PBEsol predicts that the (10-10) surface of NbW2 (P-3m1) (film thickness 15.6 Å) has a vacuum work function of 4.28 eV. r2SCAN gives a (100)-oriented film of RhCo (thickness ≈ 8 Å, indexed as {0001} in the underlying hexagonal cell) a vacuum work function of 5.04 eV. vdW-DF predicts that the (111) surface of Ru2P (Fm-3m) (film thickness 9.5 Å) has a vacuum work function of 4.43 eV. PBE+D3 gives the (11-20) surface of PbSiC2 (R3m) (film thickness 10.2 Å) a vacuum work function of 4.36 eV. PBEsol gives the (0001) surface of Fe3Ni2 (R-3m) (4.1 Å film) a vacuum work function of 4.77 eV. LDA gives the (100) surface of GaAl6 (C2/m) (film thickness 4.7 Å) a vacuum work function of 4.21 eV. rev-vdW-DF2 predicts that a (001)-oriented film of VC (thickness ~8 Å, Zr replacing the outermost V atoms) has a vacuum work function of 4.61 eV. PBEsol predicts that the (001) surface of HfTiSi4 (P2/c) (film thickness 4.2 Å) has a vacuum work function of 3.73 eV. PBEsol predicts that the (100) surface of Ti2CSi (Pmn21) (film thickness 7.5 Å) has a vacuum work function of 3.54 eV. As measured, the (110) surface of W (Im-3m) has a work function of 5.14 eV (single crystal, (110) face, 298 K). vdW-DF-cx predicts that the (110) surface of alpha-W (film thickness 6.7 Å) has a vacuum work function of 4.99 eV. PBEsol gives the (10-10) surface of Nb2CN (P-3m1) (film thickness 10.4 Å) a vacuum work function of 3.62 eV. Measurements on VO2 (P21/c) find a work function of 4.81 eV. PBE predicts that the (001) surface of rutile VO2 (film thickness 7.0 Å) has a vacuum work function of 4.70 eV. PBEsol gives a nanosheet of Ti3SnSe8 (remark: doubtful) a vacuum work function of 5.38 eV. LDA gives a nanosheet of AlTaTe4 (P2/m) (2 ML) a vacuum work function of 5.25 eV. PBE gives the (001) surface of NiCu4 (C2/m) (film thickness 5.4 Å) a vacuum work function of 4.49 eV. r2SCAN+rVV10 predicts that the (11-20) surface of PtCoO2 (R-3m) (film thickness 5.6 Å) has a vacuum work function of 5.02 eV. LDA predicts that the (010) surface of PdPTe (Cm) (9.1 Å film) has a vacuum work function of 5.11 eV. PBEsol predicts that a (001)-oriented film of Si (thickness ~10 Å, Pb replacing the outermost Si atoms) has a vacuum work function of 3.74 eV. r2SCAN gives a nanosheet of BiTaS4 (Cm) (3 ML) (remark: doubtful: the cells may differ in a second way, such as a distortion that only some of them made, so their differences needn't come from the stated change) a vacuum work function of 6.33 eV. r2SCAN predicts that the (101) surface of RhPb2 (I4/mcm) (film thickness 11.0 Å) has a vacuum work function of 4.03 eV. As measured, HfN (Fm-3m) has a work function of 3.7 eV. PBE predicts that the (001) surface of B1 HfN (film thickness 4.5 Å) has a vacuum work function of 2.77 eV. PBEsol gives a (001)-oriented film of TiSi2 (thickness ~9 Å, Ta replacing the outermost Ti atoms) a vacuum work function of 4.04 eV. PBEsol predicts that the (101) surface of HfTaO4 (P4/mmm) (film thickness 8.6 Å) has a vacuum work function of 3.34 eV. PBE+D3(BJ) gives a nanosheet of 1T-TiSe2 (thickness 1 layer) a vacuum work function of 5.28 eV. PBEsol predicts that the (11-20) surface of CoAg (P-6m2) (film thickness 6.7 Å) has a vacuum work function of 4.39 eV. PBEsol predicts that a (111)-oriented film of Ru (thickness ~11 Å, Cu replacing the outermost Ru atoms) has a vacuum work function of 4.83 eV. LDA predicts that the (110) surface of CuPt (P4/mmm) (film thickness 7.8 Å) has a vacuum work function of 5.59 eV. PBE predicts that the (100) surface of HfCoNiSi2 (I-4m2) (film thickness 7.5 Å) has a vacuum work function of 4.44 eV. PBE predicts that the (100) surface of PtCuAl4 (I422) (film thickness 12.3 Å) has a vacuum work function of 4.27 eV. optB86b-vdW gives Sb substituting for Sn (site 2 of 2) in a sheet of Sn3SiS8 (1 in 6) a vacuum work function of 5.82 eV. revPBE predicts that the (111) surface of CoCu3 (Pm-3m) (film thickness 8.2 Å) has a vacuum work function of 4.29 eV. PBE gives the (0001) surface of Ni2In3 (P-3m1) (21.5 Å film) a vacuum work function of 4.15 eV.